DFT results

CaPd3In6 in P2_1/m, No. 11 / r²SCAN / principal component of the electric field gradient at the calcium site: 2.15 ×10²¹ V/m² / EFG asymmetry parameter η at the Ca site: 0.20 / Ca quadrupolar coupling magnitude: 2.12 MHz / highest nuclear quadrupole resonance frequency of calcium: 0.453 MHz